Formula, Space group, Method, Remark, DOS within ~0.2 eV of E_F [states/eV per atom]
rock-salt AgF, Fm-3m, LDA, doubtful, 0.234
sodium zinc antimonide, "P4/nmm, #129", GGA-PBEsol, -, 0.109